Computed values

ordered Mg0.5Hg0.25Cd0.25Se [P3, No. 143] by HSE06 -> E_f -0.97 eV per atom
EuHg [R-3m, No. 166] by PBEsol -> E_f -0.42 eV per atom
Ti2ZrSe4Te2 [P-3m1] by r²SCAN (remark: doubtful: it includes the strain energy of another functional's geometry) -> E_f -1.23 eV per atom
GaAlAsBi [Pmn21] by r2SCAN+rVV10 -> E_f -0.16 eV per atom
Sc4Ni3In [R-3m, No. 166] by r2SCAN+rVV10 -> E_f -0.45 eV per atom
ZrTeSe2 [Pm, No. 6] by LDA (remark: doubtful: it includes the strain energy of another functional's geometry) -> E_f -0.93 eV per atom
Ba3GeO [Pm-3m] by PBEsol -> E_f -1.31 eV per atom
TaPt6Sn [P4/mmm, No. 123] by TM -> E_f -0.56 eV per atom
zirconium diselenide [R-3m, No. 166] by r2SCAN+rVV10 -> E_f -1.56 eV per atom
CdHg2Se3 [F222, No. 22] by HSE06 (remark: doubtful: it includes the strain energy of another functional's geometry) -> E_f 0.00 eV per atom
C25H23NS [C2, No. 5] by r2SCAN+D3(BJ) (remark: doubtful: it includes the strain energy of another functional's geometry) -> E_f -0.06 eV per atom
BaLa2Pt [R-3m, No. 166] by r²SCAN -> E_f -0.59 eV per atom
ordered Cd0.4Hg0.2Mg0.4S0.8Se0.2 [C2, No. 5], C2 order with 56% unlike pairs by r²SCAN -> E_f -0.91 eV per atom
IrAgCoCu [P3m1, No. 156] by revTPSS (remark: doubtful: it includes the strain energy of another functional's geometry) -> E_f 0.19 eV per atom
Hg2BeTe3 [I4/mmm, No. 139] by PBEsol -> E_f 0.06 eV per atom
Hf4Pt4TlInSb2 [I-4, No. 82] by OFR2 -> E_f -0.91 eV per atom